Computed values

formula	case	theory	remark	isotropic ¹⁷O hyperfine coupling [MHz]	principal ¹⁷O hyperfine value (smallest in size) [MHz]	principal ¹⁷O hyperfine value (middle in size) [MHz]	principal ¹⁷O hyperfine value (largest in size) [MHz]
a-InGaZnO4 obtained at a quenching rate of 270 K ps⁻¹	O atom (neighbours Ga at 1.82 Å (which has 4 O), In at 2.11 Å (5 O), In at 2.12 Å (4 O); 2.46 Å from the defect) at an O vacancy holding one H (charge 0; as H on metal; the missing O was bonded to 1 In, 1 Ga and 1 Zn; nearest metals Zn at 1.7 Å, In at 2.1 Å, Ga at 2.5 Å, Zn at 3.2 Å and Zn at 3.5 Å)	HSE06 on r2SCAN geometries	not checked against measurements; a learned potential made the glass; this form is never the stable one in HSE06	-40.9	-30.2	-30.4	-62.1